{"formula": "cubic BaK3Nb4O12", "sg": "Im-3m", "xc": "r²SCAN", "bulk modulus [GPa]": 193}
{"formula": "monoclinic CrLi2MnO4", "sg": "C2/m", "xc": "r²SCAN", "bulk modulus [GPa]": 115}
{"formula": "InGa3Se4", "sg": "P63mc", "xc": "r2SCAN+rVV10", "bulk modulus [GPa]": 31}
{"formula": "CsCl-type BeRh", "xc": "GGA-PBEsol", "bulk modulus [GPa]": 229}